We ran HSE on the (100) surface of ScAgGa (#71) (6.7 Å film) (remark: doubtful: it includes the strain energy of another functional's geometry) and found that its surface energy σ is 1.4 J/m2.
When the (110) surface of SrCa$_{2}$Ga (#123) (10.6 Å film) is calculated with PET-OMat-S (machine-learned potential), the surface energy σ is 0.4 J/m2.
We ran GGA-PBEsol on a nickel-for-silver substitution in tetragonal AISe (1 in 8) and found that its energy of substitution is 0.5 eV.
When Ca$_{6}$Au$_{5}$Cu (#65) is calculated with r²SCAN, the unit cell dimension a is 5.077 angstrom, the lattice parameter b is 15.23 angstrom and the unit-cell parameter c is 7.216 angstrom.
We ran GGA-PBEsol on HfTi$_{2}$Mo$_{9}$ (#71) and found that its atomic volume is 16 Å³/atom.
When the (100) surface of SrMgPt$_{2}$Sn (#119) (6.5 Å film) is calculated with HSE, the workfunction is 3.5 eV.
We ran r²SCAN on Sr$_{8}$S$_{2}$TeSe$_{5}$ (#71) and found that its effective mass of electrons is 0.39 m_e.
We ran GGA-PBEsol on Co substituting for Pd (next to 2 Au and 10 Pd) in Pd7Au (Fm-3m) (14.3% Co) (remark: doubtful) and found that its spin polarisation near the Fermi level is -43.49 % and its net magnetic moment of the simulation cell (spin only) is 4.079 μB.
We ran r²SCAN on the (100) surface of BaPtGa$_{3}$ (#107) (6.7 Å film) and found that its density of states within about 0.2 eV of the Fermi energy is 0.615 states/eV per atom.
We ran r²SCAN on CaCu$_{2}$Zn$_{2}$ (#139) and found that its density of states within about 0.4 eV of the Fermi energy is 0.418 states/eV per atom.
We ran HISS on WMnAl₂O₈ (Cmmm, #65) and found that its hole conductivity effective mass (directional harmonic mean) is 1.599 m_e and its largest on-site spin moment is 2.770 μB.
We ran HSE on a nitrogen-for-oxygen substitution (site 1 of 4) in Cu$_{4}$Ga$_{3}$AlO$_{8}$ (#164) (3.12% N) (remark: doubtful) and found that its net magnetic moment of the simulation cell (spin only) is 0.500 μB and its largest on-site spin moment is 0.160 μB.